formula	symmetry	system	method	remark	result
Pt₆InAl	P4/mmm	-	PET-OMat-S (machine-learned potential)	-	shear modulus (Hill average) 64.85 GPa; Young's modulus (Hill average) 175.2 GPa; elastic constant C11 253.7 GPa; elastic constant C12 166.2 GPa; elastic constant C13 164.9 GPa; elastic constant C33 258.0 GPa
Zn₂TeSe	P4̄m2	-	MVS	-	mean electron effective mass 0.18 electron masses
Rb₂CrCl₂Br₂	I4/mmm	no spin	DFT-PBEsol	-	calculated band gap 0.00 eV
W4TeS7	R3m	-	DFT-HSE06	-	calculated band gap 1.61 eV
V3As2	P4/m	-4.5% biaxial strain in the (110) plane, other dimensions held	CHGNet 0.3.0 (machine-learned potential)	-	energy relative to the unstrained cell 46.91 meV/atom; mean in-plane stress, positive in tension -14.22 GPa
Ga₃N₂Sb	R32	-	DFT-HSE06	-	calculated smallest direct gap 1.977 eV; hole mass (harmonic mean over directions) 1.770 m_e
UPtP₂	P4/nmm	-	DFT-PBEsol	-	formation energy -0.77 eV per atom
Au₄CoGa	Cmmm	-	DFT-r2SCAN	-	density 15.66 g/cm³; mean distance to the nearest neighbour 2.695 Å; lattice constant a 4.046 Å; lattice constant b 11.43 Å; lattice constant c 4.203 Å; mean distance from the Co site to its 12 nearest neighbours 2.789 Å
MoSeTe	P6₃mc	-	DFT-r2SCAN	-	mean electron effective mass 0.55 electron masses
CsCd₄N₂As	P4/mmm	-	DFT-PBEsol	-	reflectance at 589 nm 36.56 %; refractive index at 589 nm 3.533; extinction coefficient at 589 nm 1.315; refractive index at 193 nm 1.287; extinction coefficient at 193 nm 1.646
Au₂InGa₂	P6₃/mmc	+3% uniaxial strain along [0001]	optB86b-vdW	-	density of states within about 0.2 eV of the Fermi level 0.342 states/eV per atom; uniaxial stress, positive in tension 3.134 GPa
AlTaNi₂	P4/mmm	-	DFT-r2SCAN	doubtful	mean Fermi velocity 4.571 10⁵ m/s